Calculated properties

YNi2Ge (P63/mmc) was studied in DFT-HSE06 (remark: doubtful: it includes the strain energy of another functional's geometry), where its ΔE_f equals -0.7 eV/atom.
Within DFT (LDA), ordered Mg0.4Zn0.6S (Imm2) (remark: doubtful: it includes the strain energy of another functional's geometry) is found to have a ΔE_f of -1.1 eV/atom.
PbSnTa6 (F4_132) was studied in SevenNet-0 (machine-learned potential), where its ΔE_f equals 0.1 eV/atom.
Within DFT-PBEsol, Al4CdSSb4 (R3m) (remark: doubtful: it relaxed to a cell whose proportions differ from the given one's by over 8%) is found to have a ΔE_f of -0.2 eV/atom.
Within DFT-r2SCAN, Al2C2NbZr3 (P3m1) is found to have a ΔE_f of -0.7 eV/atom.
Within PET-MAD-S 1.6 (machine-learned potential), Pd2ScSn (P6_3/mmc) is found to have a ΔE_f of -0.8 eV/atom.
As2S3Sb4Te (Cm) was studied in DFT (LDA) (remark: doubtful: it includes the strain energy of another functional's geometry), where its ΔE_f equals -0.2 eV/atom.
Within r2SCAN+D3(BJ), Ga4S3Se5Zn2 (Pm) (remark: doubtful: it includes the strain energy of another functional's geometry) is found to have a ΔE_f of -0.7 eV/atom.
Within DFT-PBEsol, Ca2Pd4Ga3Si (P-4m2) is found to have a ΔE_f of -0.7 eV/atom.
GeLaPd3 (Imma) was studied in SOGGA, where its ΔE_f equals -0.7 eV/atom.
CaIr2Ti2 (I4/mmm) was studied in DFT-HSE06 (remark: doubtful: it includes the strain energy of another functional's geometry), where its ΔE_f equals -0.8 eV/atom.
Within DFT-PBEsol, Ni5Si (P-62m) is found to have a ΔE_f of -0.3 eV/atom.
Within PET-OMAD-S (machine-learned potential), Cu2InMg (P6_3/mmc) is found to have a ΔE_f of -0.1 eV/atom.
Within optB88-vdW, Al2GeNi2Ta (I4/mmm) (remark: doubtful: it includes the strain energy of another functional's geometry) is found to have a ΔE_f of -0.3 eV/atom.
Ti2NbCN2 (I4mm) was studied in PET-OMat-S (machine-learned potential), where its ΔE_f equals -1.3 eV/atom.
Bi2O6PbSn (R3) was studied in DFT-PBEsol, where its ΔE_f equals -1.3 eV/atom.